Within LAK on r2SCAN geometries, an O atom (bonded to 2 In, 1 Ga and 1 Zn; 3.94 Å from the defect) at interstitial H (charge +1; as a hydroxyl; nearest metals Ga at 2.3 Å, Ga at 2.5 Å, Ga at 2.6 Å, In at 2.7 Å and In at 3.5 Å) in a-In–Ga–Zn–O with cation ratio In:Ga:Zn = 2:2:1 (remark: such values missed their lab check; a learned potential made the glass; includes a lasting rearrangement of the glass; the sign means little, as η is near 1) is found to have a ¹⁷O quadrupole coupling constant (C_Q) of 3.61 MHz.
Within HSE06 on r2SCAN geometries, an O atom (bonded to 3 In and 2 Zn; to 3 In and 1 Zn without the defect; 3.98 Å from the defect) at an O vacancy (charge +2; the missing O was bonded to 2 In and 1 Zn; nearest metals In at 2.0 Å, In at 2.1 Å, Zn at 2.3 Å, Ga at 3.1 Å and Zn at 3.2 Å) in InGaZnO4 in a low-density amorphous state at 5.24 g/cm³ (remark: such values missed their lab check; a learned potential made the glass; includes a lasting rearrangement of the glass) is found to have a ¹⁷O quadrupole coupling constant (C_Q) of -0.57 MHz.
Within DFT-r2SCAN, an O atom (bonded to 2 In, 1 Ga and 1 Zn; to 1 In, 1 Ga and 1 Zn without the defect; 2.50 Å from the defect) at interstitial H (charge -1; as a hydroxyl; nearest metals Ga at 2.4 Å, Zn at 2.6 Å, In at 2.9 Å, Zn at 3.0 Å and Zn at 3.0 Å) in a-In–Ga–Zn–O with cation ratio In:Ga:Zn = 1:3:2 (remark: such values missed their lab check; a learned potential made the glass; metals trap two of the electrons, and in HSE06 such forms are almost never as stable as charge +1; includes a lasting rearrangement of the glass) is found to have a ¹⁷O quadrupole coupling constant (C_Q) of 2.38 MHz and an electric field gradient asymmetry parameter of 0.81.
Within HSE06 on r2SCAN geometries, an O atom (bonded to 2 In and 2 Zn; 3.10 Å from the defect) at interstitial H (charge -1; as H on metal; nearest metals In at 1.7 Å, In at 2.1 Å, Zn at 2.9 Å, Ga at 3.0 Å and In at 3.1 Å) in amorphous In-Ga-Zn oxide (In:Ga:Zn = 4:2:3) (remark: such values missed their lab check; a learned potential made the glass; usually not the lowest form at this charge) is found to have a ¹⁷O quadrupole coupling constant (C_Q) of 2.39 MHz.